Calculated properties

Within r2SCAN+rVV10, barium platinum hydride (BaPtH4) (P4/m) is found to have a heat of formation of -0.50 eV/atom.

molybdenum cobalt phosphide (MoCoP) (P4/nmm) was studied in DFT-r2SCAN, where its heat of formation equals -0.47 eV/atom.

Within DFT-r2SCAN, hafnium zinc boride (Hf2ZnB2) (Cmmm) is found to have a heat of formation of -0.75 eV/atom.

SrNb2O6 (C2/m) was studied in DFT-PBEsol, where its heat of formation equals -2.91 eV/atom.

potassium lanthanum oxide (KLaO2) (R-3m) was studied in DFT-r2SCAN, where its heat of formation equals -2.87 eV/atom.

Within DFT-r2SCAN, tungsten phosphide (W3P) (I-42m) is found to have a heat of formation of -0.11 eV/atom.

rubidium lithium chromium fluoride (Rb2LiCrF6) (Fm-3m) was studied in r2SCAN+U, where its heat of formation equals -3.15 eV/atom.

In the lab, PbO (phase not stated) shows a formation enthalpy of -217.86 kJ/mol (298 K). Within DFT-r2SCAN, PbO (lead(II) oxide) (P2_13) is found to have a heat of formation of -1.19 eV/atom.